Calculated properties

Task: estimate the HISS result for interstitial H near the polar-face SiO2/4H-SiC interfaces, model 3 (2.3 Å into the 4H-SiC from interface 2, the C face, (000-1), of 4H-SiC against SiO2, bonded to 1 C at charge +1, bonded to 3 Si at charge -1) (remark: one site in one model; shallow levels aren't counted; its depth differs with its charge).
Answer: q(EF = E_VBM), 4H-SiC 1 e and q(EF = EC), 4H-SiC -1 e

Q: What does binary-encounter-Bethe (BEB) theory on G0W0 levels//ωB97X-D3(BJ) give for gaseous Nb(OEt)4 (name: tetraethoxoniobium) (remark: not checked against measurements)?
A: The electron-impact total ionization cross section (TICS) at 8 eV is 0.273 Å², the electron-impact total ionization cross section (TICS) at 10 eV is 0.553 Å², the electron-impact total ionization cross section (TICS) at 12 eV is 1.82 Å², the electron-impact total ionization cross section (TICS) at 15 eV is 5.12 Å², the electron-impact total ionization cross section (TICS) at 20 eV is 12.9 Å² and the electron-impact total ionization cross section (TICS) at 30 eV is 24.4 Å².

Q: What does TASK on r2SCAN+rVV10 geometries give for a capacitor stack at 0 V (film: wurtzite Al0.86Sc0.14N (0001), both electrodes: N-terminated MoN (0001)) (8 cation planes thick, ordered alloy with zigzag chains of the rarer cation, NiAs-type MoN strained to fit the film, abrupt single-domain model) (remark: not checked against measurements; an electrode reconstructed; sensitive to spin)?
A: The out-of-plane E-field in the film (negative if depolarizing) is 4.7 MV/cm.

Q: What does HSE06-D3//r2SCAN+rVV10 give for H2O2 on a-Al2O3 with 7.2 F per nm² (coverage 0.90 per nm², intact) (remark: not checked against measurements; one small patch, and a learned potential made the glass; the surface is metastable, as it has a lower form; a bond of the surface opens)?
A: The E_ads (negative for stable adsorption) is -1.27 eV.

Task: estimate the ωB97M-V/SMD//B3LYP-D4 with 12 explicit outer waters result for aqueous [Ga(C2H4NO2)3] (octahedral, singlet, ligand bound by 3 amine N and 3 carboxyl O; ligand, in any protonation state: glycinate).
Answer: sum of IAO charges on the outer-shell water molecules -0.18 e

Q: What does r2SCAN+rVV10 give for a C atom (in C2H5; bonded to 2 H and C, and to Hf of the surface) of reacted AlEt3 (split into C4H10Al (on Hf and O) and C2H5 (on Hf)) on bare monoclinic-phase HfO2 (001) substrate (coverage 0.95 per nm²) (remark: the surface is metastable, as it has a lower form; other products may be lower)?
A: The shortest C-H bond distance is 1.10 Å, the largest bond length d(C–H) is 1.11 Å, the internuclear distance of the carbon-carbon bond is 1.53 Å, the C–Hf(surf) bond length is 2.26 Å and the vertical offset Δz from the highest non-H atom of the pre-adsorption surface is 1.0 Å.

Task: estimate the HSE06 result for an N dangling bond (backed by two Si) with added H near the interface of SiO2 on Si3N4 (model 2) (1.6 Å into the amorphous Si3N4 from interface 2) (remark: one site in one model).
Answer: integrated spin density in charge state 0 0.00 μ_B

Task: estimate the HSE06 on r2SCAN+rVV10 geometries result for a rocksalt (RS) AlN supercell with 18.8 substitutional Be atoms per 100 cation sites and 6.25 compensating vacancies per 100 N sites (stress-free, one quasi-random Al39Be9N45 cell) (remark: the same calculation in r2SCAN+rVV10 missed its lab check).
Answer: energy above the wurtzite phase 299.2 meV per formula unit

Q: What does r2SCAN + one-dimensional multiphonon theory with HSE06 coupling give for the Au_Ti defect in rutile (TiO2) (net spin 1 μB at charge 0 and 0 μB at charge -1, in a metastable form at charge 0 and -1) (remark: one charge is never the lowest (negative U); depends on the cell's size; a lower state was found; depends on where the coupling is taken; such values missed their lab check badly, and real capture can be far faster)?
A: The σn (direct multiphonon, 300 K, q = 0) is 1.7e-16 cm².

Task: estimate the rev-vdW-DF2 result for Nb in place of one Si atom 4.2 Å below the Si-terminated MnP-type RhSi(011) surface (axes b < a < c) (remark: a whole plane shifted sideways, so it may depend on the slab's size).
Answer: vertical position of Nb above the clean surface's outermost atoms -4.24 Å, Nb off-centering distance 0.57 Å, Nb–Rh NN distance 2.44 Å, Nb–Si NN distance 2.83 Å, net Bader charge of Nb 1.36 e and maximum atomic displacement d_max in the host 0.62 Å

Q: What does one-shot HSE06 on r2SCAN+rVV10 orbitals and geometries give for a Pca2_1 Hf0.5Zr0.5O2 (100) slab in vacuum (6 cation layers) (polar axis c, Hf and Zr in alternate planes, 1×2 cell, bare, doped with 2 Ga for Hf and 1 O vacancy per 51 Å² cell, dopants in the outermost cation layer at the face with the lower vacuum level before doping) (remark: not checked against measurements; the doped film is only metastable; the k-mesh can miss a band edge)?
A: The IP (face with the higher vacuum level prior to doping) is 8.36 eV, the ionisation potential at the surface with the lower vacuum level before doping is 8.42 eV, the EA on the side with the higher vacuum level before dopant incorporation is 3.14 eV, the electron affinity at the face with the lower pre-doping vacuum level is 3.20 eV and the calculated energy band gap (counting any surface states) is 5.22 eV.

Task: estimate the r2SCAN+rVV10 on rescaled PBEsol geometries result for the Al impurity on the (111) surface of Co in Fm-3m (unreconstructed, with the B step (close-packed, with a triangular microfacet), on the vicinal (332) surface with terraces 11.3 Å wide, one Al per 7.3 Å of step, with Al attached to the step as an adatom).
Answer: atomic magnetic moment of aluminum 0.0 μ_B

Task: estimate the r2SCAN + Landauer transport result for grain-boundary Ag in bcc Mo (Σ5 (001) twist) (substituting for Mo, 2.01 solute atoms per nm²) (remark: this method missed its lab check on pure metals' clean boundaries; may not be converged).
Answer: segregation-induced change in GB specific resistance 0.16 fΩ m², areal resistance 1.27 fΩ m², average reflection probability R 61.1 % and ballistic Landauer conductance per unit area 0.4801 ×10¹⁵ S/m²

Q: What does HSE06 on r2SCAN+rVV10 geometries give for bilayer MoGe2N4 in the parallel AbBcBbA BcCaCcB configuration (sites lettered from the bottom, anions in capitals) (remark: not checked against measurements)?
A: The ⟨φ⟩_top − ⟨φ⟩_bottom (layer averages of the electrostatic potential at the atoms) is 118.6 mV.

Task: estimate the rev-vdW-DF2 result for the band of the antisymmetric Ga-O stretch of OH bonded to two Ga (mixed with the Ga-O stretch of OH bonded to Ga; 8 modes per cell) on OH-covered β-Ga2O3(010) with 5.8 terminal OH nm⁻² and 5.8 bridging OH nm⁻² (1.4 nm² cell).
Answer: mean length of the bonds involved in the stretch 1.901 Å

Task: estimate the transition-state theory on r2SCAN+rVV10 result for a single Mg adatom at a close-packed step of Cu(100) (remark: this method missed its lab check on barriers).
Answer: terrace hopping rate per path at 25 °C 3.4e+07 s⁻¹, terrace hopping rate per path at 100 °C 3.6e+08 s⁻¹, terrace hopping rate per path at 250 °C 5.2e+09 s⁻¹ and terrace hopping rate per path at 400 °C 2.3e+10 s⁻¹

Q: What does r2SCAN+rVV10 give for antipolar o-ZrO2 (Pbca) with 6.25% Ca cation substitution compensated by 3.12% vacancies on the O sublattice (clamped to the polar phase's (001) plane at -2% biaxial strain, in its own lowest orientation, one quasi-random Zr30Ca2O62 cell)?
A: The effective CN of Ca is 5.8, the mean bond length of calcium atoms is 2.311 Å, the effective CN of Zr is 6.6, the mean bond length of zirconium atoms is 2.139 Å, the effective CN of O is 3.4 and the mean bond length of oxygen atoms is 2.142 Å.

Task: estimate the binary-encounter-Bethe (BEB) theory on Hartree-Fock orbitals with an ωB97M-V threshold result for gaseous SiHBr (name: bromosilylene) (remark: this method missed its lab check).
Answer: σ_max (total electron-impact ionization) 8.19 Å²

Q: What does r2SCAN+rVV10 give for perovskite CaTiO3 with 6 Sr for Ca and 6 Zr for Ti in 8 formula units (one quasi-random cell, stress-free, space group P1, pseudocubic axes a ≤ b ≤ c) (remark: not checked against measurements; the perovskite cell's tilts and polarity may come from its cation order)?
A: The maximum deviation of the cell angles from 90° is 0.2 degrees.

Q: What does binary-encounter-Bethe (BEB) theory on G0W0 levels//ωB97X-D3(BJ) give for gaseous GaMe2(OAc) (name: (acetato)dimethylgallium) (remark: not checked against measurements)?
A: The electron-impact total ionization cross section (TICS) at 100 eV is 16.9 Å², the electron-impact total ionization cross section (TICS) at 200 eV is 14.0 Å², the electron-impact total ionization cross section (TICS) at 500 eV is 8.66 Å² and the electron-impact total ionization cross section (TICS) at 1000 eV is 5.40 Å².

Q: What does LC-ωPBE-D3(BJ)/SMD//B3LYP-D4 give for the Ga(OH)2(H2O)-PH2 + H2O2 reaction in water (Ga–P bond oxidation, cluster model of GaP) (6 further explicit waters, etchant at 1 mol/L, multistep oxidation) (remark: this method missed its lab check; includes the metal's uptake of water; the metal may hold too few waters)?
A: The Gibbs energy ΔG of the post-reactive complex relative to the reactants at infinite separation (25 °C) is -365.7 kJ mol⁻¹.

Task: estimate the harmonic transition-state theory on r2SCAN+rVV10//rev-vdW-DF2 result for the reaction Ru(chd)(CO)3* → Ru(cyclo[CH2CHCHCHCHCH])(CO)3* + H* on Al-terminated RuAl(100) precovered with 14.9 Al per nm² (1.61 nm² cell, chd: 1,3-cyclohexadiene) (remark: the same calculation in rev-vdW-DF2 missed its lab check on clean surfaces' barriers; the layer is metastable; may be too fast, as any rise to the separated fragments isn't counted).
Answer: log10 of the reaction probability per gas-surface collision at 300 °C -8.7

Task: estimate the ωB97M-V/C-PCM//B3LYP-D4 result for the oxidation of the Si-Ge linkage of the cluster SiH(GeH3)(OH)-GeH3, modelling SiGe, by aqueous CH₃COOOH in the presence of HF (3 further explicit waters, etchant at 1 mol/L, its parts already together, multistep oxidation) (remark: this method missed its lab check; the change with temperature is unreliable; ωB97M-V's barriers for Ge and SiGe are far above those from measured etch rates).
Answer: base-10 logarithm of the per-bond Eyring rate in s⁻¹ at 80 °C and a pre-associated etchant concentration of 1 mol L⁻¹ -1.0

Q: What does r2SCAN give for an O atom (bonded to 4 In at 2.22 to 2.62 Å) in a-In-Zn-O (cation ratio In:Zn = 5:1) (defect-free, quenched sample 7) (remark: such values missed their lab check; a learned potential made the glass; the sign means little, as η is near 1)?
A: The ¹⁷O QCC (C_Q) is -1.65 MHz and the EFG asymmetry parameter η is 0.99.